compound, theory, remark, result
pseudomorphic Pt on clean MgO(100), rev-vdW-DF2, the same calculation in r2SCAN+rVV10 missed its lab check on wetting; the program warned about an electronic state, binding energy per atom of the first monolayer against free atoms (positive if bound) 3.83 eV
Pb grown pseudomorphically on monolayer MoS2, rev-vdW-DF2, the same calculation in r2SCAN+rVV10 missed its lab check on wetting; the program warned about an electronic state, binding energy per atom of the first monolayer against free atoms (positive if bound) 2.65 eV
fully strained (unrelaxed in-plane) epitaxial Os layer on Ag(110), r2SCAN+rVV10 in VASP, this method missed its lab check on wetting, binding energy per atom of the first monolayer against free atoms (positive if bound) 4.84 eV; energy per atom to bury the first monolayer under the substrate's top layer -0.78 eV
pseudomorphic V on clean TaC(100), PBEsol, the same calculation in r2SCAN+rVV10 missed its lab check on wetting; the program warned about an electronic state, binding energy per atom of the first monolayer against free atoms (positive if bound) 5.04 eV